According to DD-PBE0 on HSE06 geometries, Ca on Ga's site next to interstitial Li in wurtzite GaN [P63mc] (charge +1, spin 1/2, about Cs symmetry, nucleus: Ga with 4 N at 1.93 to 1.95 Å, 3.27 Å from the atom with the most spin) (remark: the isotropic part lacks core polarization) has an isotropic hyperfine parameter a(⁶⁹Ga) of -10.3 MHz and an axial hyperfine coupling constant b of ⁶⁹Ga (with A∥ = a + 2b) of 0.54 MHz.